Calculated properties

r2SCAN run on BaLaZr₂O₅ (P4/mmm) finished: bulk resistivity at room temperature = 105.8 uOhm cm